Computed values

| crystal | system | method | remark | formation energy ΔE_f with respect to solid copper and gaseous CH4, SiH4 and H2 [eV] |
|---|---|---|---|---|
| Cu(vtms) adsorbed on Al/Cu-terminated η2-CuAl(001) (axes b < c < a) | vtms: vinyltrimethylsilane, SiC5H12 | RPBE//rev-vdW-DF2 | the same calculation in rev-vdW-DF2 missed its lab check | 3.59 |